HSE06 hybrid DFT predicts that a Si atom (bonded to 4 C at 1.88 to 1.91 Å; 4.2 Å from the defect's centre; 5.3 Å into the 4H-SiC from the interface) at interstitial H (charge +1; 1.9 Å into the 4H-SiC from the interface) in a stack of SiO₂ (nitrided) on SiC (4H polytype, (112̄0) plane) (remark: one small model of the interface) has an IAO partial charge on Si in the ground state of 1.07 e. HSE06 hybrid DFT gives a Si atom (bonded to 3 O at 1.62 to 1.63 Å and 1 Si at 2.55 Å; 1.3 Å from the defect's centre; 5.3 Å into the amorphous SiO2 from the other interface) at an O vacancy (charge 0; 5.5 Å into the amorphous SiO2 from the interface) in a stack of SiO₂ on (110)-oriented Si (remark: one small model of the interface) an IAO partial charge on Si in the ground state of 1.43 e. HSE06 hybrid DFT gives a Si atom (bonded to 1 H at 1.51 Å, 1 O at 1.72 Å and 3 Si at 2.36 to 2.45 Å; bonded to the added H; 0.4 Å into the Si0.75Ge0.25 from the interface) at interstitial H (charge -1; 0.1 Å into the Si0.75Ge0.25 from the interface) in a stack of SiO₂ on Si₀.₇₅Ge₀.₂₅(110) biaxially strained to the Si lattice constant (remark: one small model of the interface) an IAO partial charge on Si in the ground state of 0.48 e.